Simulation summary

Al2Ta2Hf (space group No. 127) | r2SCAN meta-GGA | reflectance dip wavelength 640 nm | R at the reflectance dip 43 %
CuNiMg2Ge2 (space group No. 72) | r2SCAN meta-GGA | elastic shear modulus 40.6 GPa | Young's modulus (Y) 105 GPa | Poisson's ratio (μ) 0.30 | density 5.48 g/cm3 | bulk modulus of elasticity 86.2 GPa | universal elastic anisotropy (AU) 0.13